Calculated properties

- free pair of neutral neon and barium atoms, most stable electronic state found, E = 0 for the dissociated atoms: scalar-relativistic CCSD(T) (remark: not checked against measurements) interatomic potential energy U(r) at r = 0.6 Å 627.1 eV, interatomic potential energy U(r) at r = 0.7 Å 388.1 eV, interatomic potential energy U(r) at r = 0.8 Å 238.4 eV, interatomic potential energy U(r) at r = 0.9 Å 147.4 eV, interatomic potential energy U(r) at r = 1 Å 93.67 eV, interatomic potential energy U(r) at r = 1.1 Å 61.67 eV
- methylated amorphous SiO2 (a model of SiOCH), with 2.8 Si-CH3 and 1.4 OH per nm², reaction [CHO2]* + Ru(EtCp)2 → EtCp* + [CHO2]Ru(EtCp) (Ru(EtCp)2 = bis(ethylcyclopentadienyl)ruthenium) at a full inhibitor layer of HCOOH (bound by HCOOH + OH* → CHO2* + H2O; 1.4 per nm²), 1.45 nm² cell, gas at 10 Pa: transition-state theory on optB88-vdW//r2SCAN+rVV10 (remark: not checked against measurements; from a constrained structure, not a true saddle; one patch of a glass that a learned potential made; the slab may have a lower form; with estimated vibrations) log10(r_net / s⁻¹) per site at 150 °C, competing reactions neglected -29.4, log10(r_net / s⁻¹) per site at 250 °C, competing reactions neglected -24.0, log10(r_net / s⁻¹) per site at 350 °C, competing reactions neglected -20.3
- gaseous Hf(MeCp)2Me, name: methylbis(methylcyclopentadienyl)hafnium: ωB97X-D3(BJ) minimum center–ligand bond length r(Hf–C) 2.272 Å, maximum Hf–C distance (central atom to ligand) 2.519 Å, C-Hf-MeCp angle 110 degrees, MeCp-Hf-MeCp angle 139 degrees
- the aqueous conversion of [MoO2(C3H3O4)2(H2O)] (distorted octahedral, singlet, ligand bound by 3 carboxyl O, protonated at carboxyl O ×2) to [MoO2(C3H3O4)(C3H4O4)(OH)] (octahedral, singlet, ligand bound by 3 carboxyl O, protonated at carboxyl O ×3), balanced by liquid water; ligand, in any protonation state: malonate: r2SCAN-D4/SMD//B3LYP-D4 with no outer waters (remark: not checked against measurements) standard Gibbs energy difference (products − reactants) at 25 °C -4.5 kJ/mol
- cubic cobalt disilicide (space group No. 225), Li_{Si}: DFT (r2SCAN) partial charge on lithium from Bader analysis 0.83 e, local magnetic moment on Li 0.0 μB, defect relaxation volume 2.1 Å³, nearest Li–Co separation 2.34 Å, nearest Li–Si separation 2.67 Å
- cubic nickel monoaluminide (space group No. 221), unsupported (100) film with a thickness of 1.29 nm, made, conduction along [011] at 300 K, ordered array of 6.1 oxygen adatoms per nm² on the upper face of 9 atomic layers ending in aluminum on both sides: RPBE on rescaled r2SCAN geometries (remark: not checked against measurements) Sharvin conductance per unit width 14.0 G₀/nm, area-specific ballistic conductance G_bal/A 0.825 ×10¹⁵ S/m², ballistic conductance per unit area relative to bulk 0.828, conductivity ratio σ/σ_bulk assuming equal, constant relaxation times 0.636, fraction of the adsorbate-free film's ballistic conductance along the same lattice direction 0.857
- (100)-oriented Si0.5Ge0.5 (2×1 surface reconstruction, termination of 1 H/dimer atom), recoil ejection of SiH from the surface, kick 25° from the outward normal at a random open azimuth to the group SiH as a whole, which has 3 Si-Ge bonds to the surface and whose Si lies 1.47 Å below the highest atom, 1.22 nm² cell at 0 K: r2SCAN+rVV10 on r2SCAN geometries (remark: not checked against measurements) frozen-fragment dissociation energy for loss of neutral SiH 6.67 eV
- cubic ruthenium aluminide (space group No. 221), crystal surface cut parallel to the (5 5 -1) plane, unreconstructed vicinal with (110) terraces, minimum-energy edge termination in PBEsol with chemical potentials halfway between their limits, least coordinated site 7-coordinate Al, 0.5 extra Al per repeat compared with bulk and terraces: RPBE on rescaled PBEsol geometries (remark: not checked against measurements) work function 4.54 eV
- intermediate in the aqueous oxidation of the Si-H bond of SiH2(SiH3)-H (a cluster model of silicon) by HO2⁻, 3 further explicit waters, etchant at 1 mol/L, multistep oxidation; at this point: adduct: B3LYP-D4/C-PCM internuclear distance of the scissile Si–H bond to the leaving group 1.499 Å, new Si–O bond length 1.997 Å, angle subtended at the central atom by the added group and the leaving group 80 deg
- surface reaction N(CH3)3_ads → CH3N(CH2)CH3_ads + H_ads on single-crystal Pt(111): harmonic transition-state theory on r2SCAN+rVV10//rev-vdW-DF2 (remark: the same calculation in rev-vdW-DF2 missed its lab check on barriers) log10 k_fwd (s⁻¹) at 200 °C 7.1, log10 k_fwd (s⁻¹) at 300 °C 8.5, log10 k_fwd (s⁻¹) at 400 °C 9.5, log10 k_b (s⁻¹ per site, unit coverages) at 300 °C 5.1, base-10 logarithm of the reactive sticking coefficient at 300 °C 0.0
- gas-phase ion-pair formation e⁻ + Ru(EtCp)Me(CO)2 → Ru(EtCp)Me(CO)⁻ + CO⁺ + e⁻: PBE0-D3(BJ)//ωB97X-D3(BJ) (remark: not checked against measurements) thermodynamic threshold energy at 0 K 14.92 eV
- bcc-Mo Σ19 (116)[1-10] symmetric tilt grain boundary containing Mn, substitutional at Mo site, 1.63 solute atoms/nm²: PBEsol + Landauer transport (remark: the same calculation in r2SCAN missed its lab check on pure metals' clean boundaries; what a magnetic solute adds depends strongly on the functional; the functionals differ on the solute's moment; may not be converged; its magnetic state is unsure) spin-up specific resistance 1.52 fΩ m², RA_↓ 1.52 fΩ m²
- free pair of neutral arsenic and krypton atoms, most stable electronic state found, E = 0 for the dissociated atoms: scalar-relativistic Hartree-Fock (remark: not checked against measurements) interatomic potential energy U(r) at r = 3.5 Å 0.140 eV, interatomic potential energy U(r) at r = 3.75 Å 0.069 eV
- non-polar orthorhombic (Pbcn) HfO2 with Te on 3.12% of the cation sites, stress-free, one quasi-random Hf31TeO64 cell: DFT (r2SCAN) (remark: not checked against measurements) short lattice constant of the pseudocubic cell 4.916 Å, intermediate pseudocubic lattice parameter 5.231 Å, longest pseudocubic lattice parameter 5.740 Å
- the gas-phase dissociation SiHEt → SiH + C2H5: CCSD(T)//ωB97X-D3(BJ) (remark: not checked against measurements) bond dissociation energy (BDE) at 0 K 2.91 eV
- adsorbed rhodium cluster of 2 atoms on the clean Ta-terminated θ-TaN(0001) surface, putative global minimum, unreacted with the surface: RPBE (remark: the same calculation in r2SCAN+rVV10 missed its lab check) energy per atom to break the cluster up completely into isolated adatoms on the surface -0.11 eV, detachment energy of one atom to an isolated adatom -0.23 eV, ΔE per atom relative to bulk metal -1.11 eV, E_b/n relative to isolated gas-phase atoms (positive = bound) 6.09 eV